## rutile O2Ti (P4_2/mnm), substitutional Cu on the Ti site, charge +2, spin 5/2, about C1 symmetry, nucleus: Cu with 6 O at 1.95 to 1.97 Å, part of the defect and with the most spin
PBEsol on HSE06 geometries results
remark: not checked against measurements; a lower, rearranged state exists; not a gapped ground state in this method
CQ(⁶³Cu): 8.90 MHz